Relaxed structures from a DFT study of Sb on Zn's site in MgZn7Se8 (F-43m)

They can include metastable forms and reference structures, such as a clean host or a free molecule. Learned potentials proposed many of the starting structures, and made any amorphous part.

A periodic cell (Mg4SbSe32Zn27, charge +3), relaxed in r2SCAN with forces of up to 0.15 eV/Å left:
64
Lattice="0 11.4043 0 -11.4043 0 0 0 0 11.4043" pbc="T T T"
Zn -8.576 2.827 0.006
Zn -0.012 5.718 0.002
Zn -5.686 11.392 0.006
Se -4.265 1.429 1.421
Se -7.163 4.242 1.426
Se -1.427 4.266 1.421
Se -9.976 7.139 1.418
Se -4.23 7.175 1.422
Se -7.139 9.975 1.42
Se -1.449 9.955 1.444
Se -9.949 1.455 1.455
Zn -8.65 5.598 2.748
Zn -8.575 -0.001 2.827
Zn -2.823 0.006 2.82
Zn -5.805 2.757 2.751
Zn -0.001 2.828 2.829
Zn -2.756 5.812 2.75
Zn -11.399 8.581 2.82
Zn -5.593 8.648 2.751
Se -7.169 1.441 4.236
Se -9.963 4.235 4.236
Se -4.231 4.256 4.228
Se -7.147 7.174 4.227
Se -1.428 7.175 4.226
Se -4.229 9.977 4.226
Se -1.424 1.43 4.26
Se -9.973 9.98 4.258
Zn -8.662 2.741 5.609
Zn -2.756 8.649 5.591
Mg -5.697 0.004 5.693
Mg -11.401 5.707 5.692
Sb -5.716 5.688 5.714
Zn -0.011 11.391 5.679
Zn -2.752 2.753 5.805
Zn -8.65 8.651 5.802
Se -9.997 1.406 7.138
Se -4.231 7.172 7.145
Se -1.426 9.977 7.133
Se -4.24 1.439 7.165
Se -7.191 4.215 7.188
Se -1.43 4.242 7.158
Se -9.963 7.163 7.163
Se -7.161 9.973 7.156
Zn -0.01 2.826 8.571
Zn -2.752 5.595 8.646
Zn 0 8.569 8.569
Zn -5.807 8.651 8.644
Zn -8.576 11.391 8.569
Zn -2.833 11.4 8.571
Zn -5.61 2.74 8.66
Zn -8.664 5.794 8.66
Se -1.46 1.454 9.943
Se -9.95 9.944 9.942
Se -7.145 1.407 9.99
Se -4.24 4.235 9.961
Se -9.995 4.259 9.991
Se -1.426 7.141 9.967
Se -7.168 7.163 9.958
Se -4.264 9.979 9.969
Mg -11.399 0.005 11.394
Zn -2.834 2.825 11.4
Mg -5.697 5.707 11.398
Zn -8.579 8.568 11.396
Zn -2.824 8.58 11.393

A periodic cell (Mg4SbSe32Zn27, charge +1), relaxed in r2SCAN:
64
Lattice="0 11.4043 0 -11.4043 0 0 0 0 11.4043" pbc="T T T"
Zn -2.831 2.839 0.009
Mg -5.695 5.708 0.004
Zn -8.565 8.57 0.008
Zn -2.848 8.556 0.026
Se -4.249 1.402 1.412
Se -9.942 1.462 1.448
Se -7.159 4.244 1.445
Se -1.391 4.274 1.399
Se -10.002 7.154 1.412
Se -7.13 10.013 1.398
Se -4.246 7.157 1.471
Se -1.452 9.952 1.459
Zn -5.748 2.764 2.771
Zn -0.003 2.836 2.837
Zn -8.639 5.656 2.771
Zn -2.796 5.709 2.8
Zn -5.695 8.608 2.799
Zn -8.568 11.402 2.836
Zn -0.023 8.556 2.859
Zn -2.848 11.38 2.86
Se -4.114 4.055 4.113
Se -7.35 7.291 4.112
Se -7.163 1.439 4.238
Se -9.965 4.241 4.237
Se -1.401 1.401 4.261
Se -1.471 7.158 4.254
Se -4.246 9.932 4.255
Se -10.003 10.004 4.26
Zn -8.596 2.809 5.649
Sb -5.619 5.785 5.649
Zn -11.383 0.022 5.7
Zn -2.772 2.766 5.747
Mg -0.001 5.707 5.699
Zn -8.639 8.632 5.747
Zn -2.789 8.614 5.707
Mg -5.696 11.402 5.7
Se -9.968 1.437 7.135
Se -1.386 10.018 7.138
Se -4.234 1.44 7.166
Se -7.199 4.205 7.208
Se -1.448 4.248 7.162
Se -9.964 7.168 7.166
Se -7.156 9.956 7.162
Se -4.095 7.308 7.377
Zn -8.552 0.003 8.556
Zn -2.831 0.003 8.571
Zn -5.645 2.805 8.604
Zn -11.401 2.852 8.557
Zn -8.598 5.759 8.604
Zn -11.4 8.573 8.571
Zn -2.758 5.661 8.656
Zn -5.742 8.646 8.655
Se -1.444 1.465 9.947
Se -9.937 9.959 9.947
Se -7.128 1.429 9.976
Se -4.231 4.241 9.97
Se -9.974 4.276 9.976
Se -7.161 7.172 9.97
Se -1.392 7.154 10.015
Se -4.25 10.012 10.015
Mg -11.4 0.003 11.403
Zn -5.69 0.022 11.399
Zn -8.557 2.846 11.398
Zn -11.383 5.713 11.399

A periodic cell (Mg4SbSe32Zn27, charge -1), relaxed in r2SCAN:
64
Lattice="0 11.4043 0 -11.4043 0 0 0 0 11.4043" pbc="T T T"
Mg -11.401 0.003 0.018
Zn -2.863 2.83 0.038
Zn -8.574 8.546 0.035
Zn -2.831 8.572 0.048
Se -4.313 1.43 1.436
Se -9.931 1.471 1.449
Se -7.17 4.244 1.384
Se -1.367 4.284 1.359
Se -9.992 7.107 1.424
Se -7.119 10.034 1.36
Se -4.236 7.166 1.504
Se -1.444 9.963 1.498
Zn -0.025 2.841 2.83
Zn -2.742 5.717 2.824
Zn -5.688 8.658 2.825
Zn -8.561 11.375 2.83
Zn -2.874 0.028 2.861
Zn -5.808 2.919 2.925
Zn -8.517 5.621 2.895
Zn -11.383 8.537 2.868
Se -3.866 3.93 4.03
Se -7.464 7.514 4.034
Se -9.99 4.221 4.248
Se -7.185 1.404 4.251
Se -1.363 1.376 4.284
Se -1.454 7.191 4.276
Se -4.213 9.95 4.273
Se -10.02 10.033 4.286
Sb -6.087 5.295 4.987
Mg -5.685 0.001 5.716
Zn -8.58 2.817 5.681
Mg -11.399 5.716 5.715
Zn -11.401 11.401 5.739
Zn -2.688 2.785 5.799
Zn -2.884 8.521 5.811
Zn -8.612 8.702 5.797
Se -9.995 1.412 7.161
Se -4.205 1.462 7.181
Se -7.231 4.17 7.226
Se -1.423 4.279 7.226
Se -9.941 7.196 7.184
Se -4.244 7.163 7.24
Se -7.127 9.979 7.225
Se -1.413 9.991 7.155
Zn -8.54 0.026 8.582
Zn -11.38 2.865 8.586
Zn -5.644 2.867 8.586
Zn -8.534 5.757 8.587
Zn -2.842 5.797 8.598
Zn -5.607 8.565 8.599
Zn -0.003 8.582 8.59
Zn -2.823 11.401 8.591
Se -7.102 1.446 9.97
Se -1.442 1.473 9.967
Se -9.954 4.299 9.97
Se -4.202 4.258 9.968
Se -7.148 7.204 9.968
Se -1.396 7.167 10.027
Se -9.931 9.964 9.965
Se -4.237 10.009 10.029
Zn -5.671 0.038 11.39
Zn -8.55 2.85 11.368
Zn -11.369 5.729 11.383
Mg -5.683 5.723 11.395

A periodic cell (Mg4SbSe32Zn27, atomic moments summing to 0.5 μB), relaxed in r2SCAN:
64
Lattice="0 11.4043 0 -11.4043 0 0 0 0 11.4043" pbc="T T T"
Zn -2.849 2.822 0.021
Mg -5.709 5.693 0.004
Zn -2.863 8.537 0.028
Zn -8.582 8.552 0.021
Mg -0.007 11.396 0.008
Se -4.274 1.38 1.413
Se -1.371 4.258 1.375
Se -10.023 7.128 1.412
Se -7.144 10.031 1.373
Se -9.951 1.45 1.46
Se -7.178 4.226 1.462
Se -4.256 7.147 1.477
Se -1.467 9.936 1.469
Zn -5.764 2.745 2.8
Zn -8.658 5.639 2.8
Zn -2.793 5.673 2.795
Zn -5.73 8.61 2.794
Zn -0.017 2.821 2.852
Zn -0.028 8.538 2.867
Zn -8.582 11.384 2.852
Zn -2.864 11.376 2.868
Se -4.07 3.989 4.072
Se -7.414 7.333 4.071
Se -7.194 1.433 4.254
Se -1.409 1.381 4.277
Se -9.97 4.209 4.255
Se -1.476 7.146 4.258
Se -4.257 9.926 4.258
Se -10.023 9.993 4.277
Sb -5.25 6.154 5.253
Zn -11.372 0.031 5.712
Zn -8.528 2.875 5.749
Mg -0.002 5.693 5.711
Zn -2.792 8.611 5.732
Mg -5.709 11.401 5.71
Zn -2.798 2.746 5.766
Zn -8.658 8.605 5.765
Se -9.963 1.438 7.138
Se -7.119 4.283 7.122
Se -1.371 10.03 7.147
Se -4.252 1.432 7.195
Se -1.459 4.226 7.18
Se -9.972 7.15 7.195
Se -7.176 9.943 7.179
Se -4.069 7.334 7.414
Zn -5.745 2.874 8.531
Zn -8.527 5.658 8.531
Zn -8.572 0.009 8.575
Zn -11.392 2.83 8.574
Zn -0.017 8.553 8.584
Zn -2.848 11.386 8.583
Zn -2.799 5.64 8.658
Zn -5.761 8.605 8.659
Se -7.135 1.439 9.966
Se -1.457 1.452 9.953
Se -4.251 4.21 9.973
Se -9.963 4.268 9.966
Se -1.409 7.127 10.023
Se -7.192 7.151 9.973
Se -9.952 9.945 9.955
Se -4.273 9.994 10.024
Zn -5.71 0.032 11.373
Zn -8.573 2.829 11.394
Zn -11.372 5.692 11.374

A periodic cell (Mg4SbSe32Zn27, charge +2, atomic moments summing to 0.7 μB), relaxed in r2SCAN:
64
Lattice="0 11.4043 0 -11.4043 0 0 0 0 11.4043" pbc="T T T"
Zn -8.573 2.83 0.009
Zn -2.827 8.577 0
Se -4.255 1.411 1.405
Se -7.162 4.241 1.44
Se -1.409 4.264 1.404
Se -9.993 7.149 1.405
Se -4.232 7.172 1.439
Se -7.14 9.994 1.404
Se -1.448 9.956 1.446
Se -9.95 1.454 1.454
Zn -8.573 0 2.828
Zn -5.764 2.759 2.754
Zn 0 2.831 2.829
Zn -8.646 5.639 2.753
Zn -2.772 5.76 2.763
Zn -5.644 8.632 2.763
Zn -0.006 8.574 2.826
Zn -2.831 11.397 2.826
Se -7.166 1.446 4.232
Se -9.959 4.237 4.232
Se -4.166 4.163 4.161
Se -7.242 7.237 4.16
Se -1.445 7.167 4.228
Se -4.237 9.959 4.229
Se -1.41 1.412 4.251
Se -9.992 9.994 4.25
Zn -8.653 2.751 5.635
Zn -2.772 8.631 5.634
Mg -5.697 0.003 5.696
Mg -11.402 5.707 5.696
Sb -5.705 5.7 5.705
Zn -0.007 11.397 5.683
Zn -2.759 2.759 5.758
Zn -8.645 8.644 5.757
Se -10.002 1.401 7.141
Se -1.412 9.991 7.133
Se -4.235 1.448 7.164
Se -7.242 4.162 7.238
Se -1.444 4.241 7.157
Se -9.956 7.169 7.164
Se -4.163 7.24 7.241
Se -7.163 9.959 7.157
Zn -2.831 0 8.568
Zn -5.641 2.751 8.649
Zn -0.014 2.829 8.567
Zn -2.757 5.638 8.642
Zn -8.652 5.761 8.648
Zn -11.403 8.572 8.567
Zn -5.764 8.646 8.641
Zn -8.575 11.388 8.566
Se -1.456 1.453 9.947
Se -9.952 9.948 9.946
Se -7.149 1.402 9.996
Se -4.236 4.237 9.954
Se -10.002 4.255 9.996
Se -1.408 7.149 9.987
Se -7.166 7.167 9.953
Se -4.254 9.995 9.988
Mg -11.399 0.005 11.397
Zn -2.833 2.83 11.398
Mg -5.697 5.707 11.4
Zn -0.003 5.714 11.402
Zn -8.574 8.571 11.396
Zn -5.69 11.4 11.402

A periodic cell (Mg4SbSe32Zn27, charge +3), relaxed in r2SCAN with forces of up to 0.19 eV/Å left:
64
Lattice="0 11.4043 0 -11.4043 0 0 0 0 11.4043" pbc="T T T"
Se -4.297 1.425 1.427
Se -9.892 1.453 1.427
Se -7.144 4.255 1.449
Se -1.45 4.33 1.373
Se -9.974 7.169 1.415
Se -4.233 7.168 1.446
Se -7.127 9.985 1.413
Se -1.457 9.943 1.452
Zn -8.467 5.81 2.733
Zn -5.709 2.856 2.846
Zn -5.715 8.537 2.832
Zn -0.022 8.556 2.847
Zn -2.961 11.295 2.754
Sb -0.039 2.837 2.865
Zn -2.947 5.796 2.956
Zn -8.468 11.293 2.959
Se -7.158 1.468 4.234
Se -9.894 4.273 4.248
Se -1.455 7.177 4.244
Se -1.491 1.356 4.346
Se -4.296 4.274 4.277
Se -7.134 7.125 4.283
Se -4.257 9.922 4.253
Se -9.986 9.952 4.281
Mg -5.701 -0.001 5.702
Zn -5.7 5.723 5.719
Zn -2.869 8.533 5.72
Zn -8.53 8.558 5.729
Zn -8.469 2.742 5.812
Zn -2.96 2.948 5.811
Mg -0.055 5.771 5.762
Zn -11.309 11.293 5.813
Se -7.128 4.291 7.118
Se -4.283 7.132 7.13
Se -1.444 9.963 7.142
Se -9.987 1.422 7.154
Se -4.256 1.449 7.184
Se -1.459 4.252 7.164
Se -9.925 7.166 7.157
Se -7.149 9.953 7.154
Zn -8.527 5.733 8.545
Zn -2.866 5.72 8.54
Zn -5.706 8.561 8.547
Zn -8.531 11.378 8.549
Zn -5.718 2.871 8.563
Zn -0.024 2.856 8.55
Zn -11.377 8.547 8.56
Zn -2.867 11.385 8.572
Se -1.455 1.459 9.93
Se -9.973 4.287 9.937
Se -4.236 4.257 9.936
Se -7.149 7.17 9.935
Se -9.925 9.949 9.94
Se -7.133 1.419 9.98
Se -1.434 7.13 9.977
Se -4.283 9.976 9.975
Zn -2.952 2.745 11.306
Zn -8.463 2.972 11.297
Zn -11.286 5.802 11.304
Mg -0.054 11.345 11.335
Mg -5.69 5.724 11.383
Zn -8.526 8.56 11.374
Zn -2.866 8.568 11.388
Zn -5.702 11.385 11.384

A periodic cell (Mg4SbSe32Zn27, charge +1), relaxed in r2SCAN:
64
Lattice="0 11.4043 0 -11.4043 0 0 0 0 11.4043" pbc="T T T"
Se -1.701 4.482 1.219
Se -9.773 1.265 1.323
Se -4.299 1.432 1.413
Se -9.994 7.124 1.42
Se -4.292 7.215 1.429
Se -7.122 9.962 1.4
Se -7.169 4.246 1.455
Se -1.459 9.943 1.45
Sb -11.386 2.932 2.767
Zn -5.716 2.852 2.849
Zn -8.501 5.766 2.825
Zn -0.01 8.549 2.847
Zn -5.71 8.583 2.841
Zn -2.908 11.36 2.797
Zn -2.968 5.802 2.876
Zn -8.476 11.31 2.912
Se -7.155 1.453 4.249
Se -1.471 7.162 4.233
Se -4.248 9.947 4.244
Se -4.299 4.288 4.27
Se -7.108 7.162 4.272
Se -9.979 9.957 4.282
Se -1.52 1.336 4.366
Se -9.776 4.376 4.433
Zn -2.908 2.905 5.747
Zn -5.712 5.72 5.705
Zn -8.542 8.547 5.718
Zn -2.856 8.556 5.698
Mg -5.692 11.401 5.705
Zn -8.477 2.791 5.796
Mg -0.036 5.767 5.758
Zn -11.357 11.356 5.753
Se -7.122 4.303 7.143
Se -4.282 7.145 7.116
Se -1.436 9.982 7.123
Se -9.979 1.422 7.153
Se -4.248 1.458 7.16
Se -1.46 4.252 7.164
Se -9.933 7.175 7.173
Se -7.153 9.951 7.154
Zn -5.711 2.861 8.521
Zn -2.865 5.724 8.538
Zn -11.395 8.575 8.53
Zn -2.856 0.004 8.55
Zn -0.013 2.856 8.561
Zn -8.561 5.711 8.57
Zn -5.71 8.554 8.552
Zn -8.541 11.388 8.559
Se -7.107 1.429 9.943
Se -1.472 1.468 9.946
Se -4.293 4.273 9.89
Se -7.162 7.162 9.944
Se -1.441 7.179 9.928
Se -9.933 9.931 9.93
Se -9.993 4.281 9.983
Se -4.282 9.991 9.962
Zn -2.968 2.827 11.304
Zn -8.501 2.876 11.34
Zn -0.018 5.77 11.336
Mg -0.034 11.347 11.338
Mg -5.712 5.707 11.399
Zn -8.561 8.535 11.395
Zn -2.865 8.57 11.383
Zn -5.712 11.4 11.387

A periodic cell (Mg4SbSe32Zn27, charge -1), relaxed in r2SCAN:
64
Lattice="0 11.4043 0 -11.4043 0 0 0 0 11.4043" pbc="T T T"
Zn -2.831 2.945 0.001
Se -9.758 1.239 1.319
Se -4.308 1.465 1.372
Se -1.456 4.347 1.355
Se -10.004 7.113 1.403
Se -4.247 7.165 1.417
Se -7.052 9.903 1.374
Se -7.183 4.242 1.46
Se -1.482 9.953 1.468
Zn -8.563 5.729 2.824
Zn -2.832 5.701 2.757
Zn -5.725 8.455 2.835
Zn -0.019 8.521 2.846
Zn -8.443 11.273 2.84
Zn -3.031 11.344 2.777
Zn -5.725 2.833 2.869
Sb -11.181 2.247 3.459
Se -4.308 4.329 4.237
Se -1.485 7.16 4.234
Se -4.325 9.84 4.228
Se -9.896 9.867 4.23
Se -7.162 1.44 4.263
Se -7.133 7.098 4.286
Se -9.756 4.385 4.465
Se -2.001 1.07 4.629
Zn -11.012 0.354 5.349
Zn -5.674 5.731 5.707
Mg -0.039 5.747 5.732
Zn -8.537 8.505 5.735
Zn -2.772 8.643 5.73
Mg -5.662 11.399 5.707
Zn -8.442 2.864 5.835
Zn -3.03 2.922 5.761
Se -4.239 7.17 7.102
Se -1.277 10.055 7.051
Se -9.895 1.473 7.24
Se -1.482 4.233 7.152
Se -7.051 4.33 7.204
Se -9.949 7.158 7.193
Se -7.157 9.943 7.163
Se -4.325 1.474 7.266
Zn -2.856 5.73 8.539
Zn -5.673 8.565 8.541
Zn -0.029 8.597 8.511
Zn -2.773 11.376 8.463
Zn -0.019 2.857 8.585
Zn -8.567 5.704 8.583
Zn -8.536 11.372 8.602
Zn -5.725 2.868 8.651
Se -1.485 1.468 9.945
Se -4.246 4.285 9.941
Se -7.15 7.176 9.93
Se -1.439 7.176 9.93
Se -9.948 9.914 9.949
Se -4.239 10.004 9.936
Se -7.133 1.416 10.008
Se -10.003 4.299 9.993
Zn -8.564 2.878 11.378
Mg -5.72 5.705 11.401
Zn -0.095 5.728 11.379
Zn -8.567 8.523 11.403
Zn -2.856 8.567 11.376
Zn -5.675 11.399 11.376
Mg -0.039 11.374 11.36

A periodic cell (Mg4SbSe32Zn27, atomic moments summing to 0.5 μB), relaxed in r2SCAN:
64
Lattice="0 11.4043 0 -11.4043 0 0 0 0 11.4043" pbc="T T T"
Mg -5.727 5.698 0.002
Zn -8.578 8.531 0.008
Se -1.764 4.514 1.187
Se -9.723 1.185 1.264
Se -4.316 1.403 1.431
Se -10.003 7.121 1.437
Se -4.304 7.208 1.436
Se -7.122 9.941 1.421
Se -7.186 4.232 1.463
Se -1.495 9.931 1.467
Sb -10.968 3.33 2.354
Zn -2.83 0.033 2.893
Zn -5.727 2.841 2.856
Zn -8.497 5.77 2.866
Zn -2.997 5.769 2.888
Zn -0.031 8.55 2.853
Zn -5.682 8.593 2.857
Zn -8.505 11.289 2.928
Se -1.499 7.153 4.241
Se -4.233 9.965 4.245
Se -7.178 1.442 4.26
Se -1.414 1.448 4.255
Se -4.317 4.268 4.296
Se -7.087 7.187 4.287
Se -10.007 9.949 4.302
Se -9.73 4.431 4.51
Zn -0.059 0.029 5.672
Zn -2.831 2.81 5.669
Zn -5.73 5.707 5.72
Zn -8.568 8.538 5.725
Zn -2.878 8.566 5.714
Mg -5.699 11.393 5.712
Zn -8.506 2.774 5.817
Mg -0.066 5.748 5.771
Se -4.233 1.453 7.14
Se -4.297 7.138 7.125
Se -1.438 9.993 7.111
Se -10.007 1.399 7.156
Se -1.493 4.233 7.174
Se -7.121 4.279 7.164
Se -9.952 7.168 7.188
Se -7.171 9.941 7.162
Zn -5.682 2.84 8.513
Zn -2.878 5.716 8.548
Zn -0.006 8.587 8.519
Zn -2.876 11.39 8.54
Zn -0.032 2.846 8.556
Zn -8.579 5.69 8.573
Zn -5.731 8.543 8.559
Zn -8.566 11.378 8.564
Se -7.084 1.408 9.915
Se -4.305 4.264 9.896
Se -7.185 7.154 9.948
Se -1.447 7.186 9.916
Se -9.95 9.917 9.934
Se -1.498 1.459 9.953
Se -10.005 4.263 9.983
Se -4.297 9.977 9.964
Zn -8.496 2.829 11.327
Zn -2.997 2.814 11.336
Zn -0.036 5.76 11.345
Zn -2.877 8.555 11.388
Mg -0.064 11.332 11.356
Zn -5.728 11.381 11.398

A periodic cell (Mg4SbSe32Zn27, charge +2, atomic moments summing to 0.7 μB), relaxed in r2SCAN:
64
Lattice="0 11.4043 0 -11.4043 0 0 0 0 11.4043" pbc="T T T"
Se -1.54 4.416 1.284
Se -9.815 1.377 1.371
Se -4.281 1.426 1.418
Se -7.147 4.25 1.449
Se -9.978 7.156 1.407
Se -4.247 7.192 1.425
Se -7.11 9.971 1.4
Se -1.454 9.948 1.453
Zn -5.701 2.851 2.844
Zn -8.479 5.795 2.759
Zn -5.712 8.542 2.828
Zn -0.014 8.553 2.844
Zn -2.947 11.306 2.79
Sb -0.039 2.842 2.85
Zn -2.943 5.794 2.897
Zn -8.464 11.298 2.923
Se -7.151 1.459 4.236
Se -1.46 7.166 4.234
Se -9.823 4.316 4.316
Se -4.282 4.279 4.27
Se -7.117 7.135 4.275
Se -4.263 9.908 4.253
Se -9.974 9.952 4.28
Se -1.542 1.291 4.411
Zn -5.694 5.719 5.707
Mg -0.035 5.76 5.75
Zn -2.863 8.53 5.716
Zn -8.523 8.552 5.723
Mg -5.693 11.399 5.703
Zn -8.47 2.762 5.802
Zn -2.947 2.913 5.798
Zn -11.331 11.297 5.804
Se -7.117 4.296 7.121
Se -4.282 7.131 7.126
Se -1.441 9.951 7.147
Se -9.979 1.415 7.153
Se -4.255 1.438 7.192
Se -1.456 4.247 7.16
Se -9.92 7.167 7.157
Se -7.145 9.949 7.155
Zn -5.712 2.866 8.541
Zn -8.53 5.725 8.546
Zn -2.858 5.723 8.532
Zn -11.376 8.546 8.543
Zn -5.703 8.555 8.544
Zn -0.014 2.852 8.553
Zn -8.527 11.378 8.551
Zn -2.855 11.383 8.575
Se -1.459 1.465 9.941
Se -9.973 4.289 9.948
Se -4.256 4.266 9.908
Se -7.147 7.166 9.933
Se -1.433 7.154 9.947
Se -9.922 9.935 9.929
Se -7.109 1.419 9.96
Se -4.28 9.973 9.969
Zn -2.945 2.803 11.31
Zn -8.467 2.934 11.302
Zn -11.336 5.798 11.302
Mg -0.03 11.348 11.336
Mg -5.694 5.717 11.386
Zn -8.529 8.551 11.376
Zn -2.849 8.575 11.379
Zn -5.69 11.39 11.382

A periodic cell (Mg4SbSe32Zn27, atomic moments summing to 0.5 μB), relaxed in r2SCAN:
64
Lattice="0 11.4043 0 -11.4043 0 0 0 0 11.4043" pbc="T T T"
Zn -5.687 0.024 0.003
Zn -2.837 2.807 0.023
Zn -0.029 5.664 0.01
Zn -2.851 8.519 -0.001
Se -9.954 1.433 1.437
Se -4.269 1.403 1.433
Se -7.152 4.183 1.424
Se -1.435 4.25 1.429
Se -10.026 7.114 1.362
Se -4.236 7.122 1.448
Se -1.468 9.923 1.448
Se -7.138 9.999 1.353
Zn -8.655 5.597 2.701
Zn -5.696 8.582 2.742
Zn -0.028 2.802 2.831
Zn -0.02 8.522 2.831
Zn -8.568 11.368 2.817
Zn -2.868 11.363 2.848
Zn -5.673 2.827 2.865
Zn -2.883 5.63 2.877
Se -7.421 7.308 3.938
Se -7.159 1.404 4.208
Se -9.958 4.196 4.213
Se -1.455 7.121 4.223
Se -4.253 9.885 4.236
Se -10.043 10.007 4.241
Se -1.448 1.396 4.257
Se -4.282 4.222 4.27
Zn -8.598 2.743 5.632
Zn -0.024 0.013 5.678
Zn -2.874 2.83 5.663
Mg -0.001 5.667 5.686
Zn -8.635 8.588 5.664
Zn -2.759 8.576 5.67
Mg -5.701 11.371 5.689
Sb -6.089 6.184 6.073
Se -9.978 1.375 7.116
Se -4.219 1.406 7.146
Se -1.438 4.186 7.144
Se -9.942 7.129 7.138
Se -7.144 9.885 7.134
Se -1.382 9.991 7.119
Se -7.277 4.051 7.265
Se -3.951 7.307 7.399
Zn -11.387 2.805 8.54
Zn -11.395 8.523 8.532
Zn -8.535 11.35 8.52
Zn -5.644 2.741 8.59
Zn -2.717 5.601 8.647
Zn -8.611 5.667 8.595
Zn -5.673 8.584 8.619
Zn -2.828 11.369 8.553
Se -1.451 1.438 9.94
Se -4.225 4.194 9.95
Se -7.154 7.128 9.926
Se -9.935 9.917 9.919
Se -7.136 1.375 9.965
Se -10.017 4.237 10
Se -1.374 7.119 10.009
Se -4.256 10.009 10.023
Zn -8.559 2.808 11.377
Mg -5.699 5.672 11.392
Zn -8.555 8.519 11.377
Mg -11.402 11.366 11.386

A periodic cell (Mg4SbSe32Zn27, charge -1), relaxed in r2SCAN with forces of up to 0.28 eV/Å left:
64
Lattice="0 11.4043 0 -11.4043 0 0 0 0 11.4043" pbc="T T T"
Mg -0.016 0 0.022
Zn -8.529 2.837 0.014
Zn -2.834 2.823 0.025
Zn -11.397 5.696 0.037
Zn -8.581 8.6 0.046
Se -4.25 1.374 1.406
Se -7.13 4.228 1.444
Se -1.41 4.263 1.427
Se -10.002 7.133 1.417
Se -1.485 9.928 1.447
Se -7.128 10.04 1.403
Se -9.946 1.465 1.46
Se -4.235 7.152 1.48
Zn -5.643 2.801 2.812
Zn -8.593 5.648 2.765
Zn -0.049 8.527 2.834
Zn -5.712 8.588 2.795
Zn -8.565 0.003 2.854
Zn -0.022 2.825 2.858
Zn -2.893 5.607 2.875
Zn -2.857 11.369 2.867
Se -7.406 7.338 4.058
Se -7.147 1.447 4.223
Se -4.239 4.131 4.193
Se -9.941 4.23 4.23
Se -1.47 7.125 4.229
Se -10.084 10.041 4.221
Se -1.415 1.391 4.272
Se -4.236 9.898 4.275
Zn -2.878 2.808 5.636
Zn -11.39 0.049 5.724
Mg -5.682 0.003 5.706
Zn -8.542 2.823 5.667
Mg -11.4 5.703 5.704
Zn -2.737 8.568 5.728
Zn -8.699 8.664 5.67
Sb -5.918 6.308 6.144
Se -9.968 1.463 7.136
Se -1.437 4.184 7.119
Se -7.276 10.043 7.106
Se -1.357 10.054 7.147
Se -4.212 1.43 7.18
Se -9.964 7.173 7.176
Se -7.242 4.179 7.273
Se -3.813 7.445 7.567
Zn -6.306 8.036 8.027
Zn -8.577 0.053 8.591
Zn -5.654 2.802 8.584
Zn -0.031 2.819 8.557
Zn -2.678 5.617 8.616
Zn -8.66 5.669 8.648
Zn -0.023 8.561 8.58
Zn -2.898 11.321 8.642
Se -4.369 9.924 9.947
Se -7.112 1.426 10
Se -1.469 1.436 9.951
Se -10.039 4.214 10.032
Se -4.202 4.232 9.951
Se -7.26 7.118 10.036
Se -9.949 9.969 9.959
Se -1.361 7.131 10.063
Mg -5.669 5.708 11.397
Zn -2.924 8.591 11.36
Zn -5.623 11.375 11.362

A periodic cell (Mg4SbSe32Zn27, charge -1), relaxed in r2SCAN with forces of up to 0.24 eV/Å left:
64
Lattice="0 11.4043 0 -11.4043 0 0 0 0 11.4043" pbc="T T T"
Mg -0.043 0.003 0.038
Zn -2.86 2.822 0.038
Mg -5.734 5.669 0.024
Zn -5.732 0.023 0.06
Zn -2.889 8.527 0.052
Zn -8.644 8.58 0.08
Se -4.28 1.397 1.447
Se -9.972 1.478 1.447
Se -1.427 4.257 1.424
Se -10.073 7.116 1.427
Se -7.167 10.009 1.433
Se -7.191 4.202 1.471
Se -4.271 7.126 1.495
Se -1.494 9.931 1.49
Zn -8.597 0.021 2.831
Zn -8.66 5.636 2.776
Zn -5.739 8.56 2.817
Zn -5.671 2.832 2.864
Zn -0.039 2.823 2.858
Zn -2.881 5.611 2.875
Zn -0.062 8.525 2.886
Zn -2.891 11.373 2.888
Se -7.463 7.344 4.06
Se -7.168 1.411 4.215
Se -4.226 4.163 4.218
Se -10.091 10.07 4.238
Se -1.451 1.399 4.278
Se -9.972 4.201 4.266
Se -1.503 7.124 4.269
Se -4.282 9.897 4.276
Zn -0.063 0.025 5.732
Zn -8.603 2.71 5.674
Zn -2.873 2.837 5.668
Mg -0.031 5.667 5.729
Zn -2.823 8.562 5.736
Zn -8.728 8.675 5.692
Mg -5.734 11.39 5.73
Sb -6.174 6.093 6.181
Se -10.08 7.258 7.145
Se -10.053 1.388 7.165
Se -4.221 1.412 7.163
Se -1.481 4.207 7.188
Se -7.2 9.941 7.192
Se -1.441 10.012 7.163
Se -7.37 3.904 7.37
Se -4.06 7.359 7.474
Zn -8.007 6.368 8.001
Zn -8.589 0.007 8.583
Zn -2.837 0.023 8.594
Zn -5.676 2.707 8.603
Zn -11.36 2.914 8.646
Zn -0.083 8.582 8.63
Zn -2.783 5.64 8.661
Zn -5.71 8.686 8.73
Se -9.93 4.378 9.925
Se -7.167 1.382 10.048
Se -1.451 1.479 9.968
Se -4.269 4.199 9.97
Se -9.989 9.957 9.982
Se -1.426 7.119 10.066
Se -7.157 7.26 10.078
Se -4.243 10.072 10.085
Zn -8.651 2.909 11.35
Zn -11.383 5.612 11.378
